Within G0W0@ωB97X-D3(BJ)//ωB97X-D3(BJ), gaseous RhMeF (name: fluoro(methyl)rhodium) (remark: not checked against measurements) is found to have a binding energy of the occupied level numbered 1 from the HOMO, degenerate sets counted once of 9.2 eV, a binding energy of the occupied level numbered 2 from the HOMO, degenerate sets counted once of 9.5 eV, a binding energy of the occupied level numbered 3 from the HOMO, degenerate sets counted once of 9.6 eV, a binding energy of the occupied level numbered 4 from the HOMO, degenerate sets counted once of 9.9 eV, a binding energy of the occupied level numbered 5 from the HOMO, degenerate sets counted once of 10.0 eV and a binding energy of the occupied level numbered 6 from the HOMO, degenerate sets counted once of 11.6 eV.
gaseous Rh(CO)3 (name: tricarbonylrhodium) was studied in G0W0@ωB97X-D3(BJ)//ωB97X-D3(BJ) (remark: not checked against measurements), where its binding energy of the occupied level numbered 1 from the HOMO, degenerate sets counted once equals 7.7 eV, its binding energy of the occupied level numbered 2 from the HOMO, degenerate sets counted once equals 8.2 eV, its binding energy of the occupied level numbered 3 from the HOMO, degenerate sets counted once equals 8.5 eV, its binding energy of the occupied level numbered 4 from the HOMO, degenerate sets counted once equals 9.1 eV, its binding energy of the occupied level numbered 5 from the HOMO, degenerate sets counted once equals 9.4 eV and its binding energy of the occupied level numbered 6 from the HOMO, degenerate sets counted once equals 9.6 eV.
gaseous Nb(NH2)5 (name: pentaamidoniobium) was studied in G0W0@ωB97X-D3(BJ)//ωB97X-D3(BJ) (remark: not checked against measurements), where its binding energy of the occupied level numbered 1 from the HOMO, degenerate sets counted once equals 8.5 eV, its binding energy of the occupied level numbered 2 from the HOMO, degenerate sets counted once equals 9.2 eV, its binding energy of the occupied level numbered 3 from the HOMO, degenerate sets counted once equals 10.0 eV, its binding energy of the occupied level numbered 4 from the HOMO, degenerate sets counted once equals 11.2 eV, its binding energy of the occupied level numbered 5 from the HOMO, degenerate sets counted once equals 12.1 eV and its binding energy of the occupied level numbered 6 from the HOMO, degenerate sets counted once equals 13.0 eV.
Within G0W0@ωB97X-D3(BJ)//ωB97X-D3(BJ), gaseous nBuSH (name: 1-butanethiol) is found to have a binding energy of the occupied level numbered 1 from the HOMO, degenerate sets counted once of 9.3 eV, a binding energy of the occupied level numbered 2 from the HOMO, degenerate sets counted once of 11.5 eV, a binding energy of the occupied level numbered 3 from the HOMO, degenerate sets counted once of 12.2 eV, a binding energy of the occupied level numbered 4 from the HOMO, degenerate sets counted once of 12.6 eV, a binding energy of the occupied level numbered 5 from the HOMO, degenerate sets counted once of 13.0 eV and a binding energy of the occupied level numbered 6 from the HOMO, degenerate sets counted once of 14.2 eV.
Within G0W0@ωB97X-D3(BJ)//ωB97X-D3(BJ), gaseous Mo(PhEt)(CO) (name: carbonyl(ethylbenzene)molybdenum) (remark: not checked against measurements) is found to have a binding energy of the occupied level numbered 1 from the HOMO, degenerate sets counted once of 6.4 eV, a binding energy of the occupied level numbered 2 from the HOMO, degenerate sets counted once of 6.7 eV, a binding energy of the occupied level numbered 3 from the HOMO, degenerate sets counted once of 6.9 eV, a binding energy of the occupied level numbered 4 from the HOMO, degenerate sets counted once of 10.0 eV, a binding energy of the occupied level numbered 5 from the HOMO, degenerate sets counted once of 10.3 eV and a binding energy of the occupied level numbered 6 from the HOMO, degenerate sets counted once of 11.9 eV.
Within G0W0@ωB97X-D3(BJ)//ωB97X-D3(BJ), gaseous Ir(EtCp)(cod) (name: (1,5-cyclooctadiene)(ethylcyclopentadienyl)iridium) (remark: not checked against measurements) is found to have a binding energy of the occupied level numbered 1 from the HOMO, degenerate sets counted once of 7.1 eV, a binding energy of the occupied level numbered 2 from the HOMO, degenerate sets counted once of 7.5 eV, a binding energy of the occupied level numbered 3 from the HOMO, degenerate sets counted once of 7.8 eV, a binding energy of the occupied level numbered 4 from the HOMO, degenerate sets counted once of 8.6 eV, a binding energy of the occupied level numbered 5 from the HOMO, degenerate sets counted once of 8.6 eV and a binding energy of the occupied level numbered 6 from the HOMO, degenerate sets counted once of 9.5 eV.
Within G0W0@ωB97X-D3(BJ)//ωB97X-D3(BJ), gaseous HfCl3 (name: hafnium trichloride) (remark: not checked against measurements) is found to have a binding energy of the occupied level numbered 1 from the HOMO, degenerate sets counted once of 8.0 eV, a binding energy of the occupied level numbered 2 from the HOMO, degenerate sets counted once of 12.2 eV, a binding energy of the occupied level numbered 3 from the HOMO, degenerate sets counted once of 12.6 eV, a binding energy of the occupied level numbered 4 from the HOMO, degenerate sets counted once of 13.4 eV, a binding energy of the occupied level numbered 5 from the HOMO, degenerate sets counted once of 14.1 eV and a binding energy of the occupied level numbered 6 from the HOMO, degenerate sets counted once of 24.9 eV.
gaseous IrBr(CO)2 (name: bromodicarbonyliridium) was studied in G0W0@ωB97X-D3(BJ)//ωB97X-D3(BJ) (remark: not checked against measurements), where its binding energy of the occupied level numbered 1 from the HOMO, degenerate sets counted once equals 9.4 eV, its binding energy of the occupied level numbered 2 from the HOMO, degenerate sets counted once equals 9.8 eV, its binding energy of the occupied level numbered 3 from the HOMO, degenerate sets counted once equals 10.4 eV, its binding energy of the occupied level numbered 4 from the HOMO, degenerate sets counted once equals 10.8 eV, its binding energy of the occupied level numbered 5 from the HOMO, degenerate sets counted once equals 11.1 eV and its binding energy of the occupied level numbered 6 from the HOMO, degenerate sets counted once equals 11.7 eV.